First-principles data

Nb3Al2C [P4132]
functional: WC
calculated energy separation between the highest filled and lowest empty states: 0.000 eV

rhombohedral Ga$_{3}$InP$_{2}$Sb$_{2}$ [R3m], neutral Sb-site vacancy (next to 1 Ga and 3 In), 32-atom cell
functional: M06-2X
calculated energy separation between the highest filled and lowest empty states: 0.000 eV